First-principles data

[B3LYP] gallium(I) chloride in C2/m, sheared by +3.6% between the [100] and [010] axes: calculated lowest direct bandgap = 1.708 eV